Computed values

Sr<sub>2</sub>ScSbO<sub>6</sub> (C2/m) was studied in G0W0+BSE, where its exciton binding energy (lowest direct state) equals 0.605 eV and its refractive index at λ = 589 nm from the Bethe–Salpeter equation equals 1.917.
Within MACE-MPA-0 (machine-learned potential), Gd<sub>3</sub>HfO (P-4m2) is found to have a heat of formation of -1.1 eV per atom.
ordered Sc<sub>0.5</sub>In<sub>0.5</sub>N (P3m1) was studied in PBEsol, where its heat of formation equals -0.9 eV per atom.
Within PBEsol, NaLiAu2F8 (C2/m) is found to have a Debye characteristic temperature from elastic data of 178.7 K.
Within PBEsol, ordered Cd<sub>0.2</sub>Zn<sub>0.8</sub>S<sub>0.4</sub>Te<sub>0.6</sub> (R3m) is found to have a mean atomic volume of 25 Å³ per atom.
CsLiSO<sub>4</sub> (F-43m) was studied in SCAN0, where its calculated direct band gap equals 8.090 eV.
Pd3Au (I4/mmm) (-0.75% biaxial strain in the (100) plane) was studied in PBEsol+DMFT, where its largest long-lived d-shell local moment in the paramagnetic state equals 0.113 Bohr magnetons, its largest unscreened (instantaneous) d-shell local moment equals 0.694 Bohr magnetons and its quasiparticle mass enhancement equals 1.200.
Within r2SCAN, Hf<sub>3</sub>RuN<sub>4</sub> (Cmmm) is found to have a density of states within about 0.2 eV of the Fermi energy of 0.398 states/eV per atom.